At the transition-state theory on r2SCAN+rVV10 (no better than guessing on published processes) level, the initial uptake of bis(acetylacetonato)dicarbonylruthenium with no inhibitor on bare Ru(0001) as against amorphous Al2O3 with 7.2 × 10¹⁴ OH/cm² (precursor partial pressure 10 Pa) (remark: this method missed its lab check on sticking probabilities; first steps on ideal surfaces, not a film's selectivity; one patch of a glass that a learned potential made; the slab has a lower form; this approach missed its lab check on selectivity; uptake on Ru(0001) may be too high) shows an orders of magnitude by which uptake on Ru(0001) is faster than on Al2O3 at 150 °C of 13.0, an orders of magnitude by which uptake on Ru(0001) is faster than on Al2O3 at 250 °C of 11.0 and an orders of magnitude by which uptake on Ru(0001) is faster than on Al2O3 at 350 °C of 9.8.